Simulation summary

* NiBe3 (space group I4/mmm): DFT (r2SCAN) total magnetic moment per atom 0.00 Bohr magnetons per atom
* orthorhombic RuFe2Te3Se3 (space group P212121, orthorhombic): r²SCAN+rVV10 formation enthalpy -0.26 eV atom⁻¹
* trigonal magnesium beryllium phosphide (MgBe2P2) (space group P-3m1, trigonal): hybrid DFT (HSE06) calculated electronic band gap 1.27 eV
* monoclinic iridium boride (Ir2B) (space group P21/m, monoclinic): DFT (r2SCAN) total magnetic moment per atom 0.00 Bohr magnetons per atom
* trigonal potassium calcium copper antimonide (KCaCu2Sb2) (space group P-3m1, trigonal), pair: Ca K: PET-MAD, in a cluster expansion on structures that the potential relaxed and DFT didn't (remark: for two elements that lie mostly apart) disordering temperature from a cluster expansion fitted to a machine-learning potential 2100 K, temperature of complete disorder from a cluster expansion fitted to a machine-learned potential 2210 K
* triclinic As8F2Cl18 (space group P-1, triclinic): G0W0 with the Bethe-Salpeter equation (from r²SCAN) calculated G0W0+BSE optical gap 2.61 eV, lowest zero-momentum exciton energy E_X (G0W0/BSE) 2.61 eV, calculated binding energy of the exciton associated with the optical gap 2.12 eV
* monoclinic Sc3B3N (space group C2/m, monoclinic): DFT (PBEsol) crystallographic density D_x 3.85 g/cm3, energy relative to competing phases 41 meV atom⁻¹, density of states at the Fermi level 0.34 per eV per atom
* tetragonal Sn5PoTe4 (001) surface (space group I4mm, tetragonal): r²SCAN+rVV10 surface energy 0.34 J m-2